DFT-PBEsol gives the (100) surface of IrZrBa in P4/nmm, no. 129 (film thickness 7.0 Å) a workfunction of 2.9 eV.
DFT (LDA) gives the (100) surface of YRhAu2 in I-4m2 (8.3 Å film) a workfunction of 3.9 eV.
DFT-r2SCAN predicts that the (100) surface of TiAgIn in C2/m (21.4 Å film) has a workfunction of 4.1 eV.
HISS gives the (0001) surface of Au$_{2}$Co$_{3}$Ta$_{2}$ in R$\bar{3}$m, no. 166 (film thickness 19.9 Å) (remark: doubtful: the cells may be in different spin or electronic states, so their differences needn't come from the stated change) a workfunction of 5.2 eV.
DFT-r2SCAN gives the (11$\bar{2}$0) surface of AgPt$_{3}$ in R$\bar{3}$m, no. 166 (film thickness 5.5 Å) a workfunction of 5.1 eV.
DFT-PBEsol predicts that the (110) surface of AgY$_{2}$Se in Cmcm, no. 63 (film thickness 11.7 Å) has a workfunction of 2.9 eV.
DFT-r2SCAN predicts that the (010) surface of Co2Pt2NiAl in C2/m (3.7 Å film) has a workfunction of 4.8 eV.
DFT-HSE06 gives the (110) surface of GaZnFe$_{4}$ in C2/m, no. 12 (film thickness 7.0 Å) a workfunction of 4.6 eV.
MVS gives the (100) surface of MoTa$_{5}$ in C2/m, no. 12 (film thickness 4.9 Å) a workfunction of 3.6 eV.
DFT (LDA) gives the (10-10) surface of HgBi2 in P-3m1 (7.8 Å film) a workfunction of 4.3 eV.
DFT-PBEsol predicts that a film, in (100) orientation, of PdRhAs (~8 Å thick, indexed on the ordered crystal's axes) has a workfunction of 4.7 eV.
BEEF-vdW predicts that the (100) surface of Au$_{4}$Lu in I4/m, no. 87 (film thickness 9.9 Å) has a workfunction of 4.8 eV.
r²SCAN+rVV10 gives the (100) surface of D022 TaNi3 in I4/mmm (7.2 Å film) a workfunction of 4.7 eV.
DFT-r2SCAN predicts that the (100) surface of GaIr$_{2}$LaGe in P4/nmm, no. 129 (film thickness 12.6 Å) has a workfunction of 3.8 eV.
HISS predicts that the (11$\bar{2}$0) surface of AlFeMnMoV in R3m, no. 160 (film thickness 4.1 Å) has a workfunction of 4.6 eV.
DFT-r2SCAN gives the (010) surface of Ta4TiC5 in Immm (8.8 Å film) a workfunction of 3.5 eV.
DFT-PBEsol gives the (11$\bar{2}$0) surface of BiSc$_{6}$O$_{12}$ in R$\bar{3}$, no. 148 (film thickness 9.4 Å) a workfunction of 5.6 eV.
DFT-HSE06 predicts that a film, in (11$\bar{2}$0) orientation, of Hg$_{2}$Yb (~10 Å thick, outermost Hg replaced by Ag) has a workfunction of 3.5 eV.
optB88-vdW predicts that the (110) surface of CuAu$_{2}$Pd$_{2}$ in C2/m, no. 12 (film thickness 7.1 Å) has a workfunction of 5.2 eV.
DFT (LDA) gives a 2D form of SbNbSe$_{4}$ in C2/m, no. 12 (2-layer stack) a workfunction of 5.5 eV.
DFT-r2SCAN gives the (100) surface of IrRuBaGe$_{2}$ in I$\bar{4}$m2, no. 119 (film thickness 12.8 Å) a workfunction of 3.7 eV.
DFT-r2SCAN gives the (110) surface of InCuRhZr in F$\bar{4}$3m, no. 216 (film thickness 4.5 Å) a workfunction of 4.0 eV.
DFT-PBEsol predicts that the (100) surface of SrAuZnSi2 in I-4m2 (4.3 Å film) has a workfunction of 3.6 eV.
r²SCAN+SOC gives the (001) surface of Pb$_{8}$Te in I4/mmm, no. 139 (film thickness 7.5 Å) a workfunction of 3.9 eV.